* LaYCu4 (space group Immm): DFT-r2SCAN lightness (L*) 83, color coordinate a* 9, CIE 1976 b* coordinate 21, CIELAB chroma C* 23
* Zr6InSn (space group P-6m2): DFT-r2SCAN lightness (L*) 79, color coordinate a* -1, CIE 1976 b* coordinate 2, CIELAB chroma C* 2
* La4SbSeS2 (space group P2/m): r2SCAN+rVV10 lightness (L*) 54, color coordinate a* -6, CIE 1976 b* coordinate -9, CIELAB chroma C* 11
* La3AgGa3Ge2 (space group P-62m): DFT-r2SCAN lightness (L*) 82, color coordinate a* 0.00, CIE 1976 b* coordinate 4, CIELAB chroma C* 4
* Rh4PtZn5 (space group P4/mmm): DFT-r2SCAN lightness (L*) 77, color coordinate a* -1, CIE 1976 b* coordinate 0.00, CIELAB chroma C* 1
* Sc3Mg3PtSi2 (space group P-62m): DFT-r2SCAN lightness (L*) 75, color coordinate a* -3, CIE 1976 b* coordinate -4, CIELAB chroma C* 5
* CoNiSi4 (space group P4/mmm): DFT-r2SCAN lightness (L*) 66, color coordinate a* -2, CIE 1976 b* coordinate -8, CIELAB chroma C* 9
* Mg3VIr4 (space group P4/mmm): DFT-r2SCAN lightness (L*) 81, color coordinate a* -1, CIE 1976 b* coordinate -2, CIELAB chroma C* 2
* CaNi2Al3 (space group P6/mmm): DFT-r2SCAN lightness (L*) 73, color coordinate a* 5, CIE 1976 b* coordinate -4, CIELAB chroma C* 6
* Hf4Ru5Sn (space group P4/mmm): DFT-r2SCAN lightness (L*) 74, color coordinate a* 2, CIE 1976 b* coordinate -1, CIELAB chroma C* 2
* LaCrFeC2 (space group I-4m2): DFT-r2SCAN lightness (L*) 74, color coordinate a* 3, CIE 1976 b* coordinate 5, CIELAB chroma C* 5
* ScPd5Cu2 (space group Pbam): DFT-r2SCAN lightness (L*) 81, color coordinate a* 2, CIE 1976 b* coordinate 2, CIELAB chroma C* 3
* La3Mg2Co (space group Cmmm): DFT-r2SCAN lightness (L*) 82, color coordinate a* 2, CIE 1976 b* coordinate 0.00, CIELAB chroma C* 2
* Mg2Pd9Sn (space group P4/mmm): DFT-r2SCAN lightness (L*) 83, color coordinate a* 1, CIE 1976 b* coordinate 0.00, CIELAB chroma C* 1
* Mg2Pd5GeSi2 (space group P4/mbm): DFT-r2SCAN lightness (L*) 81, color coordinate a* -1, CIE 1976 b* coordinate 12, CIELAB chroma C* 12
* HfCuAu (space group I4mm): DFT-r2SCAN lightness (L*) 76, color coordinate a* -4, CIE 1976 b* coordinate 1, CIELAB chroma C* 4
* W2Ru3Ga (space group P4/mmm): DFT-r2SCAN lightness (L*) 82, color coordinate a* -1, CIE 1976 b* coordinate 2, CIELAB chroma C* 2
* ZrNiCu (space group Cmcm): DFT-r2SCAN lightness (L*) 78, color coordinate a* 0.00, CIE 1976 b* coordinate 0.00, CIELAB chroma C* 0.00
* MoPd2Au (space group R3m): DFT-r2SCAN lightness (L*) 80, color coordinate a* 0.00, CIE 1976 b* coordinate 1, CIELAB chroma C* 1
* PdUSe3 (space group Pnma): DFT-r2SCAN lightness (L*) 70, color coordinate a* 0.00, CIE 1976 b* coordinate 4, CIELAB chroma C* 4
* Y3Co2In (space group P4/mmm): DFT-r2SCAN lightness (L*) 75, color coordinate a* 1, CIE 1976 b* coordinate -1, CIELAB chroma C* 2
* Zr2Pd2P3 (space group C2/m): DFT-r2SCAN lightness (L*) 75, color coordinate a* 0.00, CIE 1976 b* coordinate 4, CIELAB chroma C* 4
* Y6Pt2Al (space group Immm): DFT-r2SCAN lightness (L*) 77, color coordinate a* 0.00, CIE 1976 b* coordinate 4, CIELAB chroma C* 4
* ScPd6In8 (space group R-3): DFT-r2SCAN lightness (L*) 81, color coordinate a* -2, CIE 1976 b* coordinate -3, CIELAB chroma C* 4